DFT results

amorphous InGaZnO4 (cooled at 3 K/ps), O atom (bonded to 2 In, 1 Ga and 1 Zn; to 1 In, 1 Ga and 1 Zn without the defect; 2.44 Å from the defect) at interstitial H (charge -1; as H on metal; nearest metals In at 1.8 Å, Zn at 1.9 Å, Zn at 2.1 Å, Zn at 2.3 Å and In at 3.2 Å)
functional: HSE06 on r2SCAN geometries
remark: such values missed their lab check; a learned potential made the glass; usually not the lowest form at this charge; includes a lasting rearrangement of the glass
nuclear quadrupole coupling constant C_Q of ¹⁷O: 4.07 MHz